formula; symmetry; case; functional; electron-phonon coupling λ
Sc3SbS2; C2/c; -; linear response in r²SCAN; 0.54
Zr-Rh-Ga compound Zr₃Rh₃Ga; Cmcm; -; linear response in r²SCAN; 0.60
titanium aluminum germanide TiAlGe; I4₁/amd; -; linear response in r²SCAN; 0.27
BaZnIn; C2/m; -; linear response in r²SCAN; 1.02
Ca4In2N; I41/amd; -; linear response in r²SCAN; 0.22
K-Ag-Cd compound KAgCd; Imma; -; linear response in PBEsol; 0.29
Ag-Ga compound Ag₄Ga; I4/m; -; linear response in r²SCAN; 0.42
Sc₅CO₅; C2/m; -; linear response in r²SCAN; 0.26
Zr2GeN; P63/mmc; -; linear response in r²SCAN; 0.66
V2BC; Cmcm; -; linear response in r²SCAN; 0.60
Y2Ni2Ga; Immm; -; linear response in r²SCAN; 0.39
Zr₈O₃N₂; C2/m; -; linear response in r²SCAN; 0.33
Mn5Si3-type Y₅Si₃; -; -; linear response in r²SCAN; 0.30
Sr₂CuGeSi₂; Fmmm; -; linear response in r²SCAN; 0.11
iron aluminum silicide FeAl₃Si₂; Pbcn; -; linear response in r²SCAN; 0.51
copper zinc germanide Cu₆Zn₂Ge; P1̄; -; linear response in r²SCAN; 0.32
Ti₄BN₃; Cmcm; spin-orbit: if heavy; linear response in r²SCAN; 0.68
NiGa5; I4/mcm; -; linear response in r²SCAN; 0.33
zirconium oxide Zr₂O; P3̄m1; -; linear response in r²SCAN; 0.36
MgZr3N; Pm-3m; -; linear response in r²SCAN; 0.38
Zr-Zn-Bi compound Zr₆ZnBi₂; P6̄2m; -; linear response in PBEsol; 0.20
scandium zirconium nitride ScZr₃N₄; Pm3̄m; -; linear response in r²SCAN; 0.595
Sc-Ru compound ScRu₂; P6₃/mmc; -; linear response in PBEsol; 0.80
Na-Au-In compound NaAu₄In₂; I4/mcm; -; linear response in r²SCAN; 0.60
LiCa3Ni; P21/m; -; linear response in r²SCAN; 0.18
lead praseodymium iodide Pb₂Pr₄I₃; P3̄m1; -; linear response in r²SCAN; 0.30
NiP3; Im-3; -; linear response in r²SCAN; 0.57
scandium titanium nitride Sc₂TiN₃; Immm; -; linear response in r²SCAN; 0.40
hafnium technetium boride HfTcB₂; Pnma; -; linear response in PBEsol; 0.40
niobium nickel silicide Nb₂NiSi₂; C2/m; spin-orbit: if heavy; linear response in r²SCAN; 0.11
ordered YSe₀.₂S₀.₈; I4/m; -; linear response in r²SCAN; 0.73
L12 MgAg3; Pm-3m; -; linear response in r²SCAN; 0.20